Computed values

1. HoSnBi (Cmcm): r2SCAN+rVV10 ratio of the second-greatest to the greatest of the three principal plasma energies 0.99, share of sunlight that a flat surface absorbs 37 %, transmittance of daylight through a film 200 nm thick 0.00 %, plasmonic quality −ε1/ε2 at 555 nm 0.02, reflectance at 555 nm 53 %, contrast of the reflectance between polarisations at 555 nm 3 points
2. ThAl (Cmcm): r2SCAN ratio of the second-greatest to the greatest of the three principal plasma energies 0.64, share of sunlight that a flat surface absorbs 38 %, transmittance of daylight through a film 10 nm thick 15.9 %, plasmonic quality −ε1/ε2 at 555 nm 0.21, reflectance at 555 nm 62 %, contrast of the reflectance between polarisations at 555 nm 2 points
3. Sc4Co3Ru (#123): r2SCAN ratio of the second-greatest to the greatest of the three principal plasma energies 1, share of sunlight that a flat surface absorbs 47 %, transmittance of daylight through a film 10 nm thick 24 %, plasmonic quality −ε1/ε2 at 633 nm 0.00, reflectance at 633 nm 48 %, contrast of the reflectance between polarisations at 633 nm 6 points
4. Ca7Sb3O2 (#65): r2SCAN ratio of the second-greatest to the greatest of the three principal plasma energies 0.92, share of sunlight that a flat surface absorbs 71 %, plasmonic quality −ε1/ε2 at 1550 nm 0.36, reflectance at 1550 nm 51 %, contrast of the reflectance between polarisations at 1550 nm 23 points
5. Ca4Au5Ge3 (#6): r2SCAN ratio of the second-greatest to the greatest of the three principal plasma energies 0.91, share of sunlight that a flat surface absorbs 46 %, transmittance of daylight through a film 10 nm thick 29 %, plasmonic quality −ε1/ε2 at 633 nm 0.00, reflectance at 633 nm 46 %, contrast of the reflectance between polarisations at 633 nm 8 points
6. Sc8InS4 (I4/m): r2SCAN ratio of the second-greatest to the greatest of the three principal plasma energies 0.62, share of sunlight that a flat surface absorbs 49 %, transmittance of daylight through a film 10 nm thick 36 %, plasmonic quality −ε1/ε2 at 633 nm 0.00, reflectance at 633 nm 45 %, contrast of the reflectance between polarisations at 633 nm 1 points
7. Ba3O (#148): r2SCAN ratio of the second-greatest to the greatest of the three principal plasma energies 0.84, share of sunlight that a flat surface absorbs 61 %, transmittance of daylight through a film 10 nm thick 64 %, plasmonic quality −ε1/ε2 at 633 nm 0.00, reflectance at 633 nm 31 %, contrast of the reflectance between polarisations at 633 nm 8 points
8. Ag3ZnIn (#198): r2SCAN ratio of the second-greatest to the greatest of the three principal plasma energies 1, share of sunlight that a flat surface absorbs 25 %, transmittance of daylight through a film 10 nm thick 16 %, plasmonic quality −ε1/ε2 at 633 nm 0.78, reflectance at 633 nm 76 %, contrast of the reflectance between polarisations at 633 nm 0 points
9. LaBiSb (#129): r2SCAN+rVV10 ratio of the second-greatest to the greatest of the three principal plasma energies 0.97, share of sunlight that a flat surface absorbs 40 %, transmittance of daylight through a film 10 nm thick 26 %, plasmonic quality −ε1/ε2 at 633 nm 0.12, reflectance at 633 nm 55 %, contrast of the reflectance between polarisations at 633 nm 1 points
10. CaLaFeVO6 (#7): r2SCAN (remark: only rough, in a semimetal) ratio of the second-greatest to the greatest of the three principal plasma energies 0.92
11. Tm2MgGe2 (#127): r2SCAN ratio of the second-greatest to the greatest of the three principal plasma energies 0.73, share of sunlight that a flat surface absorbs 53 %, transmittance of daylight through a film 10 nm thick 22 %, plasmonic quality −ε1/ε2 at 633 nm 0.00, reflectance at 633 nm 48 %, contrast of the reflectance between polarisations at 633 nm 9 points
12. Li5Ga6 (#65): r2SCAN ratio of the second-greatest to the greatest of the three principal plasma energies 0.74, share of sunlight that a flat surface absorbs 33 %, transmittance of daylight through a film 10 nm thick 24.7 %, plasmonic quality −ε1/ε2 at 555 nm 0.09, reflectance at 555 nm 61 %, contrast of the reflectance between polarisations at 555 nm 37 points